ordered In0.5Al0.5N (space group P3m1); HSE06@PBE; computed minimum vertical band gap: 1.720 eV [experiment: In0.5Al0.5N (alloy, wurtzite, P63mc): optical gap = 2.56 eV (film, sputtered on sapphire, degenerate n-type 10^20-10^21 cm-3, Burstein-Moss shifted)]
C2Si(11-20) (space group P3m1), film thickness 5.9 Å; PBEsol; surface energy γ: 1.59 J/m²
Li3Cu2Cl5 (lithium copper chloride) (space group C2/m); PBEsol; hole effective mass mh* harmonically averaged over directions: 2.474 mₑ
CaKCO3F(11-20) (space group P-6m2), film thickness 12.7 Å; PBE+D3(BJ); valence band maximum below the vacuum level: 5.58 eV
ordered In0.4Al0.6As(100) (space group Imm2), film thickness 8.3 Å; PBEsol; valence band maximum below the vacuum level: 5.24 eV
BiTeI (space group P63mc), two-dimensional structure, layer number N = 1; PBE+D3(BJ) (remark: doubtful); valence band maximum below the vacuum level: 5.52 eV
dhcp Co; r²SCAN; net magnetization: 1.77 μB/atom [experiment: Co (phase not stated): saturation moment per atom = 1.72 μB (saturation moment)]
CaH2O2, F at the O position (F_{O}) in a sheet, x_F = 12.5%; HSE06@PBE (remark: doubtful); valence band maximum below the vacuum level: 7.01 eV